| Formula | Space group | Functional | Remark | net spin moment [μ_B/atom] |
|---|---|---|---|---|
| GdZn2 | Imma | r2SCAN+rVV10 | - | 2.58 |
| MgNiZnSn | #216 | r2SCAN | - | 0.00 |
| gallium tantalate (GaTaO4) | #30 | r2SCAN | - | 0.00 |
| TiNbSi | #129 | r2SCAN | - | 0.00 |
| LiMnVF6 | #150 | r2SCAN+U | - | 0.33 |
| Ca2FeF6 | P-3m1 | r2SCAN | - | 0.00 |
| ThI3Br | #76 | r2SCAN+rVV10 | - | 0.00 |
| PrRe4B4 | #86 | PBE | 4f moments left out | 0.00 |
| TbNi2BeSi | #107 | PBE | 4f moments left out | 0.00 |
| FeHf(BO3)2 | #148 | PBE | - | 0.40 |
| LaCrC2 | #38 | r2SCAN | - | 0.00 |
| CeAuSn | #186 | r2SCAN | - | 0.00 |
| FeO | Amm2 | r2SCAN+U | - | 0.00 |
| Ti5Ni4In | P4/m | r2SCAN | - | 0.00 |
| RbCeSe2 | #166 | r2SCAN+rVV10 | - | 0.00 |
| SrFeSi | #129 | r2SCAN+rVV10 | - | 0.00 |
| Y2H4Te | P-3m1 | r2SCANh | - | 0.00 |
| Pb2FeSbO6 | #38 | r2SCAN+U | - | 0.00 |
| Zr5GaSn3 | #193 | r2SCAN | - | 0.00 |
| Ca3Pb | #221 | PBE | - | 0.00 |
| Cu2IO6 | #12 | r2SCAN | - | 0.33 |
| LuAgSe2 | #141 | r2SCAN+rVV10 | - | 0.00 |
| SrMg5Bi4 | #164 | r2SCAN+rVV10 | - | 0.00 |
| BaAuSn | P63/mmc | r2SCAN | - | 0.10 |
| P2NCl7 | #12 | r2SCAN+D4 | - | 0.00 |
| LiFeCrOsO6 | #146 | r2SCAN | - | 0.50 |
| K3CuS2 | #167 | HSEsol | - | 0.00 |
| ordered Cs0.5K0.5HgF3 | #123 | r2SCAN | - | 0.00 |
| KBCl4 | Ama2 | PBE | - | 0.00 |
| ScMgPt2 | #225 | PBE | - | 0.00 |
| YZr2Nb2Fe8 | P6/mmm | r2SCAN | the magnetic order is undecided | 0.00 |
| ordered PtCd0.75Zn0.25 | #123 | r2SCAN | - | 0.00 |